A surface Si atom (bonded to 3 N, and to C of the adsorbate; 0.5 Å above the adsorbate-free surface's top heavy atom) beside reacted AlMe2Cl (split into CH3Al (on N), CH3 (on Si) and Cl (on Si)) on clean (101̄0) surface of β-Si₃N₄ (surface coverage 0.76 nm⁻²) was studied in r²SCAN on r²SCAN+rVV10 geometries (remark: other products may be lower), where its Bader charge of Si (ground state) equals 3.02 e and its Bader charge of Si (with the core hole, counting its charge) equals 2.72 e.
Within r²SCAN+rVV10//rev-vdW-DF2, adsorbed CH₃NH₂ on Rh(111) (remark: the same calculation in rev-vdW-DF2 missed its lab check; the slab's lower magnetic state isn't used) is found to have an adsorption energy (negative if bound) of -1.50 eV and a formation energy (against CH4(g), NH3(g) and H2(g)) of -0.35 eV.
Within r²SCAN+rVV10, SiMeCl3 adsorbed on Ir(111), with a quarter layer of O in fcc hollows (2×2) (coverage 0.98 per nm², reacted: split into SiCH3Cl2 (on Ir and O) and Cl (on Ir), 1 Si-Cl bond opened) (remark: not checked against measurements; other products may be lower) is found to have a reactive adsorption energy from the gas (negative if exothermic) of -2.11 eV.
The Hg_Al defect in wurtzite AlN (charge -1, atom: N with 3 Al at 1.83 to 1.84 Å and 1 Hg at 2.22 Å, 2.2 Å from the defect) was studied in r²SCAN ΔSCF (remark: such values missed their lab check), where its core-level N 1s binding-energy shift (relative to the perfect crystal) equals -1.18 eV, its initial-state part of the N 1s shift (relative to the perfect crystal) equals -0.84 eV and its final-state (screening) part of the N 1s shift (relative to the perfect crystal) equals -0.34 eV.